Relaxed structures from a DFT study of GaMe3 adsorbed on bare Ag(111)

They can include metastable forms and reference structures, such as a clean host or a free molecule. Learned potentials proposed many of the starting structures, and made any amorphous part.

A slab (Ag64C3GaH9), relaxed in r2SCAN+rVV10 with the first 32 atoms held:
77
Lattice="11.5303 0 0 -5.7651 9.9855 0 0 0 28" pbc="T T F"
Ag 0 1.664 5
Ag 2.883 1.664 5
Ag 5.765 1.664 5
Ag 8.648 1.664 5
Ag -1.441 4.161 5
Ag 1.441 4.161 5
Ag 4.324 4.161 5
Ag 7.206 4.161 5
Ag -2.883 6.657 5
Ag 0 6.657 5
Ag 2.883 6.657 5
Ag 5.765 6.657 5
Ag -4.324 9.153 5
Ag -1.441 9.153 5
Ag 1.441 9.153 5
Ag 4.324 9.153 5
Ag 1.441 0.832 7.354
Ag 4.324 0.832 7.354
Ag 7.206 0.832 7.354
Ag 10.089 0.832 7.354
Ag 0 3.329 7.354
Ag 2.883 3.329 7.354
Ag 5.765 3.329 7.354
Ag 8.648 3.329 7.354
Ag -1.441 5.825 7.354
Ag 1.441 5.825 7.354
Ag 4.324 5.825 7.354
Ag 7.206 5.825 7.354
Ag -2.883 8.321 7.354
Ag 0 8.321 7.354
Ag 2.883 8.321 7.354
Ag 5.765 8.321 7.354
Ag 2.864 0.011 9.696
Ag 5.74 0.015 9.696
Ag 8.617 0.013 9.697
Ag 11.505 0.018 9.682
Ag 1.414 2.51 9.682
Ag 4.298 2.512 9.686
Ag 7.183 2.512 9.686
Ag 10.066 2.51 9.681
Ag -0.026 5.014 9.698
Ag 2.857 5.006 9.685
Ag 5.74 5.008 9.69
Ag 8.623 5.007 9.687
Ag -1.466 7.505 9.697
Ag 1.415 7.505 9.695
Ag 4.3 7.506 9.686
Ag 7.18 7.505 9.686
Ag -0.028 1.682 12.03
Ag 2.851 1.688 12.02
Ag 5.736 1.697 12.017
Ag 8.623 1.689 12.02
Ag -1.474 4.172 12.021
Ag 1.416 4.172 12.02
Ag 4.296 4.178 12.034
Ag 7.179 4.178 12.036
Ag -2.925 6.669 12.017
Ag 2.867 6.667 12.015
Ag 5.737 6.674 12.035
Ag -4.359 9.171 12.02
Ag 4.303 9.171 12.019
Ag -0.027 6.681 12.053
Ag -1.465 9.168 12.054
Ag 1.409 9.168 12.05
Ga -0.01 8.351 14.545
H 7.531 0.329 14.68
H 4.113 0.429 14.717
H 0.824 5.846 14.707
H -0.953 5.882 14.698
H 2.601 8.745 14.706
H -2.595 8.907 14.704
C -0.055 6.416 15.014
C 1.695 9.275 15.007
C -1.656 9.366 15.021
H -0.06 6.433 16.113
H -1.644 9.347 16.12
H 1.675 9.285 16.105

A slab (Ag64C3GaH9), relaxed in r2SCAN+rVV10 with the first 32 atoms held:
77
Lattice="11.5303 0 0 -5.7651 9.9855 0 0 0 28" pbc="T T F"
Ag 0 1.664 5
Ag 2.883 1.664 5
Ag 5.765 1.664 5
Ag 8.648 1.664 5
Ag -1.441 4.161 5
Ag 1.441 4.161 5
Ag 4.324 4.161 5
Ag 7.206 4.161 5
Ag -2.883 6.657 5
Ag 0 6.657 5
Ag 2.883 6.657 5
Ag 5.765 6.657 5
Ag -4.324 9.153 5
Ag -1.441 9.153 5
Ag 1.441 9.153 5
Ag 4.324 9.153 5
Ag 1.441 0.832 7.354
Ag 4.324 0.832 7.354
Ag 7.206 0.832 7.354
Ag 10.089 0.832 7.354
Ag 0 3.329 7.354
Ag 2.883 3.329 7.354
Ag 5.765 3.329 7.354
Ag 8.648 3.329 7.354
Ag -1.441 5.825 7.354
Ag 1.441 5.825 7.354
Ag 4.324 5.825 7.354
Ag 7.206 5.825 7.354
Ag -2.883 8.321 7.354
Ag 0 8.321 7.354
Ag 2.883 8.321 7.354
Ag 5.765 8.321 7.354
Ag 2.86 0.013 9.682
Ag 5.739 0.014 9.685
Ag 8.619 0.013 9.682
Ag 11.504 0.015 9.688
Ag 1.416 2.511 9.688
Ag 4.296 2.514 9.693
Ag 7.182 2.515 9.692
Ag 10.064 2.511 9.688
Ag -0.025 5.011 9.682
Ag 2.86 5.004 9.693
Ag 5.739 5.008 9.701
Ag 8.619 5.005 9.692
Ag -1.466 7.504 9.685
Ag 1.414 7.505 9.685
Ag 4.303 7.503 9.693
Ag 7.177 7.505 9.693
Ag -0.03 1.682 12.035
Ag 2.849 1.675 12.02
Ag 5.737 1.666 12.018
Ag 8.623 1.676 12.02
Ag -1.464 4.177 12.02
Ag 1.406 4.176 12.018
Ag 7.171 4.181 12.049
Ag -2.898 6.68 12.018
Ag -0.03 6.674 12.031
Ag 2.84 6.682 12.018
Ag -4.35 9.177 12.021
Ag -1.472 9.171 12.032
Ag 1.412 9.171 12.031
Ag 4.293 9.176 12.018
Ag 4.3 4.182 12.051
Ag 5.734 6.667 12.051
Ga 5.746 5.002 14.539
H 7.394 2.941 14.708
H 3.966 3.042 14.679
H 8.332 4.451 14.696
H 3.136 4.613 14.715
H 4.929 7.518 14.694
H 6.706 7.463 14.7
C 7.395 3.989 15.014
C 4.043 4.081 15.008
C 5.799 6.938 15.009
H 7.383 4.007 16.113
H 4.069 4.066 16.107
H 5.794 6.921 16.108

A slab (Ag64C3GaH9), relaxed in r2SCAN+rVV10 with the first 32 atoms held:
77
Lattice="11.5303 0 0 -5.7651 9.9855 0 0 0 28" pbc="T T F"
Ag 0 1.664 5
Ag 2.883 1.664 5
Ag 5.765 1.664 5
Ag 8.648 1.664 5
Ag -1.441 4.161 5
Ag 1.441 4.161 5
Ag 4.324 4.161 5
Ag 7.206 4.161 5
Ag -2.883 6.657 5
Ag 0 6.657 5
Ag 2.883 6.657 5
Ag 5.765 6.657 5
Ag -4.324 9.153 5
Ag -1.441 9.153 5
Ag 1.441 9.153 5
Ag 4.324 9.153 5
Ag 1.441 0.832 7.354
Ag 4.324 0.832 7.354
Ag 7.206 0.832 7.354
Ag 10.089 0.832 7.354
Ag 0 3.329 7.354
Ag 2.883 3.329 7.354
Ag 5.765 3.329 7.354
Ag 8.648 3.329 7.354
Ag -1.441 5.825 7.354
Ag 1.441 5.825 7.354
Ag 4.324 5.825 7.354
Ag 7.206 5.825 7.354
Ag -2.883 8.321 7.354
Ag 0 8.321 7.354
Ag 2.883 8.321 7.354
Ag 5.765 8.321 7.354
Ag 2.857 0.017 9.682
Ag 5.746 0.011 9.696
Ag 8.622 0.014 9.696
Ag 11.499 0.012 9.697
Ag 1.418 2.51 9.681
Ag 4.296 2.51 9.682
Ag 7.18 2.512 9.686
Ag 10.065 2.511 9.686
Ag -0.025 5.006 9.686
Ag 2.856 5.013 9.697
Ag 5.739 5.006 9.685
Ag 8.622 5.007 9.69
Ag -1.468 7.505 9.686
Ag 1.416 7.504 9.696
Ag 4.298 7.504 9.695
Ag 7.182 7.505 9.685
Ag -0.026 1.688 12.02
Ag 2.854 1.681 12.03
Ag 5.733 1.687 12.02
Ag 8.617 1.696 12.016
Ag -1.47 4.177 12.036
Ag 1.408 4.171 12.02
Ag 4.298 4.171 12.019
Ag 7.178 4.178 12.034
Ag -2.912 6.673 12.034
Ag -0.043 6.667 12.017
Ag 5.749 6.666 12.015
Ag -4.346 9.171 12.019
Ag -1.478 9.17 12.02
Ag 2.854 6.679 12.05
Ag 1.417 9.167 12.052
Ag 4.29 9.166 12.05
Ga 2.851 8.335 14.54
H 6.865 0.33 14.698
H 10.295 0.392 14.691
H 2.017 5.825 14.683
H 3.794 5.87 14.708
H 0.246 8.756 14.71
H 5.442 8.852 14.701
C 2.887 6.399 15.008
C 1.159 9.272 15.015
C 4.511 9.333 15.008
H 2.869 6.414 16.106
H 1.18 9.27 16.114
H 4.494 9.33 16.107

A slab (Ag64C3GaH9), relaxed in r2SCAN+rVV10 with the first 32 atoms held:
77
Lattice="11.5303 0 0 -5.7651 9.9855 0 0 0 28" pbc="T T F"
Ag 0 1.664 5
Ag 2.883 1.664 5
Ag 5.765 1.664 5
Ag 8.648 1.664 5
Ag -1.441 4.161 5
Ag 1.441 4.161 5
Ag 4.324 4.161 5
Ag 7.206 4.161 5
Ag -2.883 6.657 5
Ag 0 6.657 5
Ag 2.883 6.657 5
Ag 5.765 6.657 5
Ag -4.324 9.153 5
Ag -1.441 9.153 5
Ag 1.441 9.153 5
Ag 4.324 9.153 5
Ag 1.441 0.832 7.354
Ag 4.324 0.832 7.354
Ag 7.206 0.832 7.354
Ag 10.089 0.832 7.354
Ag 0 3.329 7.354
Ag 2.883 3.329 7.354
Ag 5.765 3.329 7.354
Ag 8.648 3.329 7.354
Ag -1.441 5.825 7.354
Ag 1.441 5.825 7.354
Ag 4.324 5.825 7.354
Ag 7.206 5.825 7.354
Ag -2.883 8.321 7.354
Ag 0 8.321 7.354
Ag 2.883 8.321 7.354
Ag 5.765 8.321 7.354
Ag 2.858 0.019 9.692
Ag 5.74 0.014 9.689
Ag 8.622 0.015 9.688
Ag 11.502 0.018 9.694
Ag 1.415 2.511 9.701
Ag 4.295 2.508 9.692
Ag 7.181 2.515 9.682
Ag 10.067 2.508 9.693
Ag -0.021 5.006 9.693
Ag 2.853 5.008 9.693
Ag 5.74 5.008 9.685
Ag 8.621 5.008 9.685
Ag -1.47 7.502 9.682
Ag 1.415 7.504 9.688
Ag 4.301 7.502 9.682
Ag 7.181 7.503 9.685
Ag 2.846 1.685 12.049
Ag 5.743 1.68 12.02
Ag 8.612 1.68 12.018
Ag -1.485 4.185 12.018
Ag 4.308 4.184 12.018
Ag 7.176 4.178 12.031
Ag -2.912 6.674 12.032
Ag -0.031 6.681 12.018
Ag 2.856 6.681 12.02
Ag 5.735 6.675 12.032
Ag -4.351 9.155 12.018
Ag -1.467 9.165 12.02
Ag 1.411 9.171 12.035
Ag 4.29 9.165 12.021
Ag -0.025 1.686 12.051
Ag 1.41 4.171 12.051
Ga 1.426 2.509 14.544
H -0.227 0.448 14.696
H 3.198 0.548 14.696
H 10.37 1.961 14.7
H 4.035 2.116 14.708
H 0.458 4.965 14.712
H 2.235 5.029 14.682
C -0.224 1.494 15.011
C 3.129 1.59 15.015
C 1.371 4.445 15.01
H -0.21 1.499 16.11
H 3.111 1.59 16.114
H 1.392 4.432 16.108

The free adsorbate (C3GaH9), relaxed in r2SCAN+rVV10:
13
C3GaH9
Ga 0.019 -0.026 0
C -1.687 0.928 0.158
H -1.795 1.646 -0.66
H -1.711 1.509 1.084
H -2.55 0.264 0.147
C 0.031 -1.98 -0.156
H -0.452 -2.427 0.717
H 1.033 -2.397 -0.247
H -0.554 -2.29 -1.026
C 1.676 1.022 -0.001
H 2.572 0.403 -0.026
H 1.695 1.685 -0.87
H 1.722 1.665 0.881

A slab (Ag64C3GaH9), relaxed in rev-vdW-DF2 with the first 32 atoms held:
77
Lattice="11.6167 0 0 -5.8084 10.0604 0 0 0 28.21" pbc="T T F"
Ag 0 1.676 5.037
Ag 2.905 1.676 5.037
Ag 5.808 1.676 5.037
Ag 8.713 1.676 5.037
Ag -1.452 4.192 5.037
Ag 1.452 4.192 5.037
Ag 4.356 4.192 5.037
Ag 7.26 4.192 5.037
Ag -2.905 6.707 5.037
Ag 0 6.707 5.037
Ag 2.905 6.707 5.037
Ag 5.808 6.707 5.037
Ag -4.356 9.222 5.037
Ag -1.452 9.222 5.037
Ag 1.452 9.222 5.037
Ag 4.356 9.222 5.037
Ag 1.452 0.838 7.409
Ag 4.356 0.838 7.409
Ag 7.26 0.838 7.409
Ag 10.165 0.838 7.409
Ag 0 3.354 7.409
Ag 2.905 3.354 7.409
Ag 5.808 3.354 7.409
Ag 8.713 3.354 7.409
Ag -1.452 5.869 7.409
Ag 1.452 5.869 7.409
Ag 4.356 5.869 7.409
Ag 7.26 5.869 7.409
Ag -2.905 8.383 7.409
Ag 0 8.383 7.409
Ag 2.905 8.383 7.409
Ag 5.808 8.383 7.409
Ag 2.88 0.016 9.757
Ag 5.789 0.011 9.767
Ag 8.688 0.014 9.765
Ag 11.588 0.012 9.768
Ag 1.43 2.528 9.756
Ag 4.33 2.528 9.757
Ag 7.235 2.53 9.759
Ag 10.142 2.53 9.759
Ag -0.024 5.043 9.759
Ag 2.879 5.049 9.768
Ag 5.784 5.042 9.759
Ag 8.689 5.044 9.763
Ag -1.478 7.56 9.759
Ag 1.428 7.559 9.766
Ag 4.332 7.559 9.765
Ag 7.238 7.56 9.759
Ag -0.025 1.697 12.115
Ag 2.878 1.692 12.123
Ag 5.779 1.696 12.114
Ag 8.684 1.703 12.11
Ag -1.479 4.207 12.128
Ag 1.422 4.204 12.115
Ag 4.331 4.204 12.114
Ag 7.234 4.208 12.127
Ag -2.931 6.722 12.127
Ag -0.037 6.718 12.11
Ag 2.878 6.732 12.138
Ag 5.79 6.718 12.11
Ag -4.38 9.238 12.114
Ag -1.484 9.237 12.114
Ag 1.433 9.233 12.14
Ag 4.321 9.232 12.138
Ga 2.863 8.408 14.831
H 6.918 0.339 14.891
H 10.346 0.403 14.887
H 2.018 5.893 14.879
H 3.811 5.933 14.899
H 0.246 8.829 14.896
H 5.464 8.928 14.891
C 2.899 6.449 15.232
C 1.148 9.356 15.235
C 4.542 9.42 15.232
H 2.886 6.415 16.338
H 1.123 9.374 16.341
H 4.569 9.439 16.338

A slab (Ag64C3GaH9), relaxed in vdW-DF2 with the first 32 atoms held:
77
Lattice="12.2405 0 0 -6.1203 10.6006 0 0 0 29.7248" pbc="T T F"
Ag 0 1.767 5.308
Ag 3.061 1.767 5.308
Ag 6.12 1.767 5.308
Ag 9.181 1.767 5.308
Ag -1.53 4.417 5.308
Ag 1.53 4.417 5.308
Ag 4.59 4.417 5.308
Ag 7.65 4.417 5.308
Ag -3.061 7.067 5.308
Ag 0 7.067 5.308
Ag 3.061 7.067 5.308
Ag 6.12 7.067 5.308
Ag -4.59 9.717 5.308
Ag -1.53 9.717 5.308
Ag 1.53 9.717 5.308
Ag 4.59 9.717 5.308
Ag 1.53 0.883 7.807
Ag 4.59 0.883 7.807
Ag 7.65 0.883 7.807
Ag 10.71 0.883 7.807
Ag 0 3.534 7.807
Ag 3.061 3.534 7.807
Ag 6.12 3.534 7.807
Ag 9.181 3.534 7.807
Ag -1.53 6.184 7.807
Ag 1.53 6.184 7.807
Ag 4.59 6.184 7.807
Ag 7.65 6.184 7.807
Ag -3.061 8.834 7.807
Ag 0 8.834 7.807
Ag 3.061 8.834 7.807
Ag 6.12 8.834 7.807
Ag 3.051 0.006 10.292
Ag 6.11 0.006 10.291
Ag 9.173 0.008 10.284
Ag 12.235 0.006 10.291
Ag 1.523 2.655 10.291
Ag 4.581 2.654 10.291
Ag 7.641 2.657 10.291
Ag 10.703 2.656 10.293
Ag -0.009 5.302 10.291
Ag 3.052 5.303 10.291
Ag 6.112 5.304 10.293
Ag 9.172 5.305 10.294
Ag -1.54 7.955 10.293
Ag 1.518 7.954 10.283
Ag 4.585 7.953 10.285
Ag 7.644 7.956 10.292
Ag -0.004 1.769 12.802
Ag 3.056 1.769 12.806
Ag 6.115 1.768 12.803
Ag 9.173 1.776 12.793
Ag -1.534 4.419 12.807
Ag 1.526 4.419 12.804
Ag 4.584 4.419 12.801
Ag 7.644 4.42 12.806
Ag -3.065 7.07 12.806
Ag -0.009 7.064 12.792
Ag 3.051 7.074 12.783
Ag 6.12 7.069 12.798
Ag -4.596 9.72 12.806
Ag -1.536 9.722 12.799
Ag 1.533 9.717 12.786
Ag 4.586 9.717 12.785
H 8.9 0.86 15.911
H 3.596 6.395 15.937
H 0.456 7.598 15.891
H 10.562 0.225 15.95
H 4.973 7.523 15.963
H 0.159 9.352 15.969
Ga 2.729 8.858 16.277
C 9.568 0.143 16.394
C 4.003 7.293 16.407
C 0.737 8.528 16.392
H 0.47 8.434 17.45
H 9.647 0.414 17.452
H 4.16 7.074 17.469
